Calculated properties

gaseous CuF2, name: copper difluoride by B2GP-PLYP-D3(BJ)//ωB97X-D3(BJ) (remark: not checked against measurements; a ground state's spin is unsure) => adiabatic ionisation energy 13.60 eV